DFT results

At the HISS level, fluorine substituting for oxygen in amorphous indium gallium zinc oxide (In:Ga:Zn = 2:1:2) (EF − E_CBM = 0, vs. ½F2 and ½O2) (remark: a learned potential made the glass; not checked against measurements; some sites trap no further electrons) shows a σ(E_f) over sites, q = +1 of 0.39 eV.
At the HSE06 (relaxed in HSE06) level, oxygen interstitial defect in a-In-Zn-O, In/Zn = 1/2 (Fermi energy at EC, chemical potential set by ½O2) (remark: a learned potential made the glass; not checked against measurements, and a related check on crystals missed) shows a σ(E_f) over sites, q = 0 of 0.20 eV, a σ(E_f) over sites, q = -1 of 0.29 eV and a σ(E_f) over sites, q = -2 of 0.44 eV.
At the DFT-r2SCAN level, nitrogen substituting for oxygen in amorphous indium gallium zinc oxide (In:Ga:Zn = 1:1:2) (EF − E_CBM = 0, vs. ½N2 and ½O2) (remark: a learned potential made the glass; not checked against measurements, and a related check on crystals missed) shows a σ(E_f) over sites, q = +1 of 0.50 eV and a σ(E_f) over sites, q = -1 of 0.27 eV.
According to HISS, low-density a-InGaZnO4 (5.24 g/cm³) with interstitial F (Fermi energy at EC, chemical potential set by ½F2) (remark: a learned potential made the glass; not checked against measurements) has a σ(E_f) over sites, q = -1 of 0.25 eV.
According to DFT-HSE06, nitrogen substituting for oxygen in amorphous indium gallium zinc oxide (In:Ga:Zn = 3:2:1) (EF − E_CBM = 0, vs. ½N2 and ½O2) (remark: a learned potential made the glass; not checked against measurements, and a related check on crystals missed; a single hole may be bound too weakly) has a σ(E_f) over sites, q = 0 of 0.22 eV.
According to DFT-HSE06, a substitutional fluorine impurity (F_O) in amorphous In2O3 (EF − E_CBM = 0, vs. ½F2 and ½O2) (remark: a learned potential made the glass; not checked against measurements; the sites that gave a value needn't be typical; some sites trap no further electrons; some of its traps are shallow in r2SCAN, and may ionise in a larger cell) has a σ(E_f) over sites, q = -1 of 0.79 eV.
According to HSE06 (relaxed in HSE06), N on O's site in amorphous In-Ga-Zn oxide (In:Ga:Zn = 3:1:2) (Fermi level at the conduction band minimum, against ½N2 and ½O2) (remark: a learned potential made the glass; not checked against measurements, and a related check on crystals missed) has a σ(E_f) over sites, q = +1 of 0.47 eV, a σ(E_f) over sites, q = 0 of 0.12 eV and a σ(E_f) over sites, q = -1 of 0.47 eV.
At the DFT-HSE06 level, interstitial Cl in amorphous In-Ga-Zn oxide (In:Ga:Zn = 1:2:1) (Fermi level at the conduction band minimum, against ½Cl2) (remark: a learned potential made the glass; not checked against measurements) shows a σ(E_f) over sites, q = -1 of 0.59 eV.
According to DD-PBE0, hydrogen interstitial defect in a-Ga-Zn-O, Ga/Zn = 5/1 (Fermi energy at EC, chemical potential set by ½H2) (remark: a learned potential made the glass; not checked against measurements) has a σ(E_f) over sites, q = +1 of 0.22 eV and a standard deviation of the formation energy over sites in charge state -1 (only hydride configurations counted for charge -1) of 0.32 eV.
At the DD-PBE0 level, V_O defect in amorphous In-Ga-Zn oxide, In/Ga/Zn = 2/1/3 (Fermi energy at EC, chemical potential set by ½O2) (remark: a learned potential made the glass; not checked against measurements) shows a σ(E_f) over sites, q = +2 of 0.66 eV.
At the DD-PBE0 level, the F_O defect in a-In-Zn-O (In/Zn = 1/3) (EF − E_CBM = 0, vs. ½F2 and ½O2) (remark: a learned potential made the glass; not checked against measurements; some sites trap no further electrons) shows a σ(E_f) over sites, q = +1 of 0.36 eV.
At the DFT-HSE06 level, N on O's site in amorphous In-Ga oxide (In:Ga = 3:1) (Fermi level at the conduction band minimum, against ½N2 and ½O2) (remark: a learned potential made the glass; not checked against measurements, and a related check on crystals missed) shows a σ(E_f) over sites, q = +1 of 0.38 eV and a σ(E_f) over sites, q = -1 of 0.33 eV.